We ran r²SCAN on tetragonal Mn3Al5 [No. 139] and found that its bulk modulus is 99 GPa.